Calculations on LaPb3 (space group Pm-3m) with DFT-LDA (remark: doubtful) yield an average vF of 5.100 10⁵ m/s.
With r2SCAN meta-GGA, we obtain for intermetallic HfAl₂ (space group P6/mmm) an average vF of 6.399 10⁵ m/s, a modulus of rigidity (Hill average) of 71.18 GPa, a Young's modulus E in the Hill approximation of 178.1 GPa, an elastic stiffness c11 of 197.7 GPa, an elastic stiffness c12 of 85.02 GPa and an elastic stiffness c13 of 74.02 GPa.
Calculations on ε-HfH₂ with LAK (remark: doubtful) yield an average vF of 4.823 10⁵ m/s.
With vdW-DF, we obtain for Ti2CuAl (space group P4/mmm) (remark: doubtful) an average vF of 2.314 10⁵ m/s.